Ba2SnTe5 [Cm] | r2SCAN meta-GGA | E_form -1.07 eV per atom
Mn3HgS4 [Pmm2] | SCAN (remark: not the ground state; doubtful: it includes the strain energy of another functional's geometry) | E_form -0.80 eV per atom